Calculated properties

DD-RSH-CAM run on Rb2Bi2Se3O9F2 (Cm), fluorine-site vacancy (V_F) (remark: further charges may be stable) finished: transition level above valence band (+1/-1) = 3.80 eV, transition level below conduction band (+1/-1) = 2.14 eV